Computed values

| Formula | Space group | Case | Theory | net atomic charge of Pb from Bader analysis, defect charge state +1 [e] |
|---|---|---|---|---|
| ordered Ga₀.₂₅Al₀.₇₅P | P4̄3m | Pb_Al defect, alloy with ordered site occupancies | r²SCAN | 0.75 |